Simulation summary

Ti2Ru3Ga (P4/mmm), neutral Ti vacancy, 24-atom cell by r2SCAN meta-GGA → mean outward shift of the defect site's first shell of neighbours -0.020 Å, largest shift of a host atom 0.068 Å
CdTe$_3$Zn$_2$ (C222$_1$), neutral vacant Te site (VTe) (next to 2 Cd and 2 Zn), 24-atom cell by r2SCAN meta-GGA → mean outward shift of the defect site's first shell of neighbours -0.113 Å, largest shift of a host atom 0.882 Å
Mo3S5Se (P3m1), neutral Mo-on-S antisite (site 3 of 5), 36-atom cell by r²SCAN+rVV10 → mean outward shift of the defect site's first shell of neighbours -0.063 Å, largest shift of a host atom 0.088 Å
Fe2B2O5 (P-1), neutral O vacancy (site 5 of 5), 36-atom cell by DFT (PBEsol) → mean outward shift of the defect site's first shell of neighbours -0.338 Å, largest shift of a host atom 0.490 Å